Computed values

When BiOF (P4/nmm) at ambient pressure is measured, the band gap is 3.64 eV.
Task: estimate the r2SCAN0 result for BiOF (R3̄m) (external pressure of 9 GPa).
Answer: computed band gap 5.1 eV

Q: What does DFT-PBEsol give for Pt₃NiTe₄ (Fmmm) (+1% biaxial strain parallel to (001))?
A: The density of states within about 0.2 eV of the Fermi level is 0.163 states/eV per atom, the energy relative to the unstrained cell is 1.295 meV/atom and the mean in-plane stress, positive in tension is 0.918 GPa.

Task: estimate the SOGGA result for SrNiP6 (C2/m).
Answer: volume 18 Å³/atom

Task: estimate the DFT (r2SCAN) result for Mn2NiMoO6 (R3) (remark: doubtful).
Answer: lattice constant a 5.046 Å, lattice constant c 14.05 Å, density 5.798 g/cm³, mean distance to the nearest neighbour 1.962 Å, shortest distance from O to its first shell of neighbours 1.912 Å and longest distance from O to its first shell of neighbours 2.191 Å

Task: estimate the PET-OMAD-S (machine-learned potential) result for Cs4CdSc2Cl12 (R-3m).
Answer: bulk modulus 18 GPa

Task: estimate the DFT-PBEsol result for HfZrSr₂O₆ (C2/m).
Answer: volume 14 Å³/atom

Task: estimate the DFT-PBEsol result for Al₅Ti₄Rh (P4/mmm) (remark: without LO-TO splitting).
Answer: top optical phonon 360 cm-1

Task: estimate the OFR2 result for FeMn₂Si (F4̄3m) (remark: doubtful).
Answer: volume 11 Å³/atom

Task: estimate the DFT-PBEsol result for Ga₄Cu₃PdBa₂ (P4̄m2) (remark: without LO-TO splitting).
Answer: top optical phonon 210 cm-1

Task: estimate the DFT (r2SCAN) result for Cd3Be2SSe4 (R3m).
Answer: energy of formation -0.7 eV/atom

Q: What does DFT (r2SCAN) give for NiGaSe2 (P-4m2)?
A: The volume is 21 Å³/atom.

Q: What does DFT-PBEsol give for Ag₃RbF₆ (Cmmm)?
A: The volume is 17 Å³/atom.